Simulation summary

| compound | symmetry | theory | result |
|---|---|---|---|
| CuPS4 | C2/c | r2SCAN+rVV10 | conduction-band effective mass 1.60 m0 |
| CuAuSn | I4/mmm | r2SCAN | reflectance at 450 nm 69 %; reflectance at 550 nm 77 %; reflectance at 633 nm 79 %; reflectance at 650 nm 79 % |